First-principles data

Q: What does optB88-vdW give for the (010) surface of V5Si [Cmmm] (12.2 Å film) (remark: doubtful: it includes the strain energy of another functional's geometry)?
A: The surface formation energy is 3.15 J m⁻².

Q: What does r2SCAN+rVV10 give for a neutral Nb vacancy in Nb2Cr3Al [R-3m] (24-atom cell)?
A: The DOS near E_F (about ±0.4 eV) is 0.749 states/eV per atom.

Task: estimate the HSE06 result for Mg6SSe5 [No. 12].
Answer: calculated maximum gap around the Fermi energy 2.783 eV and calculated E_gap (HOMO-LUMO) 2.783 eV

Q: What does r²SCAN give for the Pd_Te defect (6-fold site) in Te4O9 [No. 148] (1 out of 8) (remark: doubtful: it includes the strain energy of another functional's geometry)?
A: The substitution energy is 5.21 eV.

Q: What does r²SCAN give for the V_Sc (q = 0) defect (site 1 of 6) in Sc3MgN [No. 1] (supercell of 30 atoms)?
A: The DOS near E_F (about ±0.4 eV) is 0.885 states/eV per atom.

Task: estimate the HISS result for a (100) slab of Rh3RuHf4 [No. 139] (11.3 Å thin film).
Answer: WF 4.38 eV

Task: estimate the PBEsol result for the Cl_O defect (5-fold site) in Cu3SmBa2O6 [No. 123] (1 out of 24).
Answer: DOS near E_F (about ±0.4 eV) 0.703 states/eV per atom, degree of spin polarisation around E_F 60.28 % and highest spin moment of any atom 4.992 μ_B

Task: estimate the r2SCAN+rVV10 result for a (001) slab of ZrCu2S3 [No. 12] (19.2 Å thin film).
Answer: calculated direct band gap 0.542 eV

Q: What does r2SCAN+rVV10 give for the V_In (q = 0) defect (site 4 of 5) in ordered In0.625Al0.375Sb [No. 8] (supercell of 48 atoms) (remark: doubtful: the moment doesn't fit the electron count, so bands are partly filled on this k-mesh)?
A: The net μ_spin per cell is 0.555 μ_B and the highest spin moment of any atom is 0.087 μ_B.

Q: What does r²SCAN give for a (010) slab of Ni6Pd2Fe [No. 12] (5.3 Å thin film)?
A: The DOS near E_F (about ±0.2 eV) is 1.067 states/eV per atom, the degree of spin polarisation around E_F is -73.62 % and the highest spin moment of any atom is 3.424 μ_B.

Task: estimate the r²SCAN result for MgSnPb2S4 [No. 2].
Answer: volume 23.9 Å^3/atom

Q: What does r²SCAN give for the S_N defect in PdV3N [No. 166] (1 out of 7)?
A: The lattice constant a is 5.599 angstrom, the lattice constant c is 6.864 angstrom, the average distance from the dopant site to its 6 nearest neighbors is 2.205 angstrom and the volume change per atom is 3.642 %.